intermetallic Li$_2$PdIn in F$\bar{4}$3m was studied in PET-OMAD-S (machine-learned potential), where its heat of formation equals -0.49 eV/atom.
Within LAK, intermetallic Ti$_4$InAl in P$\bar{6}$m2 is found to have a density of electronic states g(E) within roughly 0.2 eV on either side of the Fermi level of 1.039 states/eV per atom.
Within SOGGA11-X, Hg$_2$STe in P$\bar{4}$m2 (+2% isotropic strain within the (001) plane) is found to have a calculated smallest direct gap of 1.440 eV, a strain-induced change in total energy of 3.629 meV/atom and an average of the two in-plane principal stresses (tension taken as positive) of 0.989 GPa.
the strontium lanthanum palladium phosphide SrLaPd$_2$P$_2$ in P$\bar{3}$m1 was studied in HSE06, where its calculated band-gap energy equals 0.00 eV.
the zirconium titanium vanadium sulfide ZrTiVS$_6$ in P3m1 (at the lattice parameters of ZrTiSnS$_6$) was studied in rVV10, where its total magnetic moment per atom equals 0.11 Bohr magnetons per atom.
intermetallic LaYSn$_2$ in Amm2 was studied in PBEsol, where its resistivity ρ at 300 K equals 44.8 μΩ·cm.
In$_3$AlP$_2$As$_2$ in Amm2 (uniaxial strain ∥ [001]: +1%) was studied in PBEsol, where its frequency of the lowest Γ-point optical mode (negative values denote imaginary frequencies) equals 43.28 cm⁻¹.
Ba3Ca3Sr2Ta4O18 in P-6 was studied in HSE06 (remark: doubtful: it includes the strain energy of another functional's geometry), where its excess enthalpy over a mechanical mixture of P63/m Ba$_3$SrTa$_2$O$_9$ and P63/m Ca$_3$SrTa$_2$O$_9$ equals 32.15 meV/atom.
Within vdW-DF2, ThCr2Si2-type ScCo$_2$Si$_2$ is found to have a volume per atom of 14.4 Å³ per atom.
Ca$_2$Sn$_4$Se$_5$S in Cmmm was studied in PBEsol, where its isotropic aggregate V$_S$ equals 2.393 km s⁻¹ and its Θ$_D$ (elastic) equals 268.5 K.
the barium strontium telluride Ba$_4$SrTe$_5$ in R$\bar{3}$m was studied in r2SCAN, where its m$_e$* equals 0.39 m₀.
the manganese iron silicide MnFe$_2$Si in Fm$\bar{3}$m (uniaxial strain ∥ [001]: +1.5%) was studied in PBEsol (remark: without LO-TO splitting), where its highest phonon wavenumber at q = 0 (without LO–TO splitting) equals 350 cm⁻¹.